Calculated properties

crystal	symmetry	system	functional	remark	result
rhombohedral SrPd4O8	R-3m	+3% biaxial strain in the (0001) plane, other dimensions held	BEEF-vdW	doubtful: the average over energy may be far from the value at the Fermi level itself, and can even change the other way	near-Fermi-level density of states (DOS, window half-width ≈ 0.4 eV) 0.753 states/eV per atom
double perovskite LiLa2NbO6	-	+1% uniaxial strain along [001], other dimensions held	HSE06	-	calculated Eg^dir 5.160 eV
orthorhombic Ni5In3	Cmmm	+0.8% biaxial strain in the (010) plane	r2SCAN	-	first-shell Ni bond distance (max.) 2.825 angstrom; (010) out-of-plane strain -0.966 %
monoclinic GeH3BCl5PPb	P21/m	at 1 GPa	DD-RSH-CAM	-	calculated E_gap 3.30 eV
V3B2	P4/mbm	-	PBEsol	-	refractive index at 589 nm 3.568; refractive index at 193 nm 1.456
trigonal Ge2Sn3S6Se4	P3m1	-	r2SCAN+D3(BJ)	-	average electron effective mass 0.57 m_0
tetragonal TaNb5W4Mo2	I4mm	-	r2SCAN	-	near-Fermi-level density of states (DOS, window half-width ≈ 0.4 eV) 0.717 states/eV per atom
C6H14N4O4Te2	P-1	-	rVV10	-	calculated Eg^dir 1.501 eV
rhombohedral Hf4CrN5	R-3m	-	r2SCAN	-	near-Fermi-level density of states (DOS, window half-width ≈ 0.2 eV) 0.276 states/eV per atom; spin polarization near the Fermi level -20.07 %; largest local magnetic moment (spin contribution) 2.421 μ_B
orthorhombic ZrHf2S	Cmcm	-	PBEsol	-	near-Fermi-level density of states (DOS, window half-width ≈ 0.2 eV) 0.524 states/eV per atom; arithmetic mean of the Voigt and Reuss shear moduli 64.40 GPa; Young's modulus (Voigt–Reuss–Hill average) 167.0 GPa; Poisson's ratio (Voigt–Reuss–Hill average) 0.297; vL (polycrystal) 4.537 km/s; vt (polycrystal) 2.439 km/s
SiSn	Pnnm	-	LDA	-	calculated Eg^dir 0.462 eV
tetragonal MnPt6In	P4/mmm	-	PBEsol	-	near-Fermi-level density of states (DOS, window half-width ≈ 0.2 eV) 0.769 states/eV per atom; spin polarization near the Fermi level 15.00 %; largest local magnetic moment (spin contribution) 3.624 μ_B; orbital magnetic moment μL of the most magnetic species 0.034 μ_B